Computed values

Formula & Case & Theory & Remark & Average Pr bond length [angstrom] & CN_eff(Pr) & Average Sc bond length [angstrom] & CN_eff(Sc) \\
\hline
ilmenite-type PrScO3 & stress-free, space group R-3 & r2SCAN+rVV10 & not checked against measurements; the ilmenite-type cell's phonons weren't tested & 2.394 & 5.7 & 2.130 & 5.9 \\